r²SCAN on r²SCAN+rVV10 geometries gives a T-phase (P42/nmc) HfO2 (101) film with 6 layers of metal ions and vacuum on both sides (indexed on a 3.6 × 3.6 × 5.2 Å cell, bare, doped with 1 Ce for Hf per 45 Å² cell, dopants in the middle layers) (remark: not checked against measurements) a solution energy (taking up fluorite CeO2 and giving off monoclinic HfO2) of 0.385 eV per Ce and a magnitude of the doping-induced change in the vacuum-level step of 0.01 eV.